Computed values

At the r2SCAN meta-GGA level, Zr$_{2}$Ag$_{4}$Zn$_{3}$ [#69] shows a reflectance at 450 nm of 47 %, a reflectance at 550 nm of 54 %, a reflectance at 633 nm of 58 % and a reflectance at 650 nm of 60 %. According to r2SCAN meta-GGA, U3Pt3Sb4 [I-43d] has a size of the spin moment per uranium atom with spin-orbit interaction included of 1.97 μB. At the r2SCAN meta-GGA level, Pd$_{7}$InGa$_{2}$ [#139] shows an ε$_{2}$^inter(0.5 eV) of 58, an ε$_{2}$^inter(0.75 eV) of 56, an ε$_{2}$^inter(1 eV) of 51, an ε$_{2}$^inter(1.25 eV) of 28, an ε$_{2}$^inter(1.5 eV) of 24 and an ε$_{2}$^inter(2 eV) of 20. At the r2SCAN+rVV10 level, K$_{4}$(CO$_{3}$)$_{2}$·3H$_{2}$O [#15] shows a K 3p PDOS per atom integrated over occupied states of 6.0, a centre of gravity of the occupied K 3p states with respect to the top of the valence band of -11.92 eV, a H 1s PDOS per atom integrated over occupied states of 0.4, a centre of gravity of the occupied H 1s states with respect to the top of the valence band of -7.41 eV, a C 2p PDOS per atom integrated over occupied states of 1.4 and a centre of gravity of the occupied C 2p states with respect to the top of the valence band of -5.70 eV. At the r2SCAN meta-GGA level, LaAu$_{2}$GaAl$_{4}$ [#129] shows a G of 57.8 GPa, an E-modulus of 146 GPa, a Poisson's ratio σ of 0.26, a mass per unit volume of 7.52 g/cm³, a hydrostatic bulk modulus of 102 GPa and an A$_{U}$ of 0.20. At the r2SCAN meta-GGA level, La$_{6}$AuZn$_{5}$ [#71] shows an ε$_{2}$^inter(0.5 eV) of 63, an ε$_{2}$^inter(0.75 eV) of 30, an ε$_{2}$^inter(1 eV) of 28, an ε$_{2}$^inter(1.25 eV) of 33, an ε$_{2}$^inter(1.5 eV) of 27 and an ε$_{2}$^inter(2 eV) of 21. According to r2SCAN+rVV10, KCuThSeS$_{2}$ [#63] has a ΔE$_{f}$ of -1.6 eV per atom. According to r2SCAN meta-GGA, NaLiPuO3 [P21/m] has an effective electron mass in the b direction of 4.7 m_e. According to r2SCAN meta-GGA, Li$_{2}$PuGeSe$_{4}$ [#10] has a mean atomic volume of 23 Å³ per atom. At the r2SCAN+U level, FeSc$_{2}$NpO$_{8}$ [#65] shows a Np 5f PDOS per atom integrated over occupied states of 3.4, a centre of gravity of the occupied Np 5f states with respect to the top of the valence band of -2.39 eV, an O 2p PDOS per atom integrated over occupied states of 4.8 and a centre of gravity of the occupied O 2p states with respect to the top of the valence band of -2.25 eV. At the r2SCAN meta-GGA level, Zr$_{2}$As$_{2}$TeSe [#44] shows a ⟨q$_{Bader}$⟩(Zr) of 1.73 e, a ⟨q$_{Bader}$⟩(As) of -0.85 e, a ⟨q$_{Bader}$⟩(Te) of -0.75 e and a ⟨q$_{Bader}$⟩(Se) of -1.00 e. According to r2SCAN+rVV10, NaTl$_{2}$GaBr$_{4}$ [#10] has a m$_{h}$ at 6° to the (001) plane normal of 0.35 m_e, a hole effective mass along b of 0.37 m_e and a hole band mass in a direction inclined at 6° to [100] of 0.40 m_e.